Task: estimate the GGA-PBEsol result for a thin (110)-oriented layer of SnIrHf (roughly 9 angstroms thick).
Answer: work function φ 4.14 eV

Q: What does BEEF-vdW give for the (110) surface plane of ZnPt3V2 (P4/mmm) (7.7 Å thin film)?
A: The work function φ is 4.95 eV.